* Ba2Sc2O5 (Pbam), electrons: HSE06 + spin-orbit coupling highest power factor over relaxation time (with a coefficient of at least 100 microvolt per K, 300 K) 5.4 ×10¹⁰ W/(m K² s)
* Mg5ZnN4 (Pmmn), at 300 K: r2SCAN median free path (heat carriers) 33 nm, median speed (heat carriers) 4.0 km/s, median lifetime (heat carriers) 7.3 ps